Compound & Case & Theory & Remark & Shortest distance from the molecule's Hf to the surface's Ru [Å] & Height of the precursor's Hf above the undisturbed layer's top heavy atom [Å] & Net Bader charge of the adsorbed molecule [e] \\
\hline
clean ruthenium (0001) surface & tetrakis(dimethylamido)hafnium adsorbed on a full inhibitor layer of (diethylamino)trimethylsilane (bound by SiMe3(NEt2) → SiC7H18N* + ½ H2; 1.9 per nm²), less one molecule per cell,, 1.57 nm² cell & r²SCAN+rVV10 & the inhibitors move aside, over an unknown barrier & 2.86 & -2.2 & 0.02 \\